Formula & Space group & System & Theory & Mean distance to the nearest neighbour [Å] & Distance between the film's outermost nuclei [Å] & Shortest distance between two atoms [Å] \\
\hline
In3 Ru1 & P42/mnm, no. 136 & (1 0 0) surface, 7.0 Å slab & r²SCAN & 2.593 & 5.735 & 2.352 \\
Mn7 Zr6 & R-3m, no. 166 & (10-11) surface, 12.5 Å slab & PBEsol & 2.499 & 12.01 & 2.089 \\